Computed values

* borazine adsorbed on α-cristobalite SiO2(101) with 4.9 single silanols per nm², coverage 0.61 per nm², intact: HSE06-D3//r2SCAN+rVV10 (remark: the same calculation in r2SCAN+rVV10 missed its lab check) Ead (negative values indicate attraction to the surface) -0.60 eV